Simulation summary

We ran r2SCAN+DMFT at 600 K with a fixed double counting, paramagnetic, from the conductivity under 0.5 eV on Mn₅Ga₃ (P6₃/mcm) and found that its plasma energy of the conductivity under 0.5 eV by DMFT is 3.26 eV. We ran r2SCAN, from the Fermi surface on Tm₂Ni₂Sn (P4/mbm) and found that its mean plasma frequency is 4.24 eV. When KScSe₂ (R3̄m) is calculated with r2SCAN with the gap of HSE06, with independent particles, the highest principal refractive index at 1310 nm is 2.46. When CaGa₂Te₄ (I422) is calculated with r2SCAN+rVV10, the calculated least direct gap is 0.69 eV.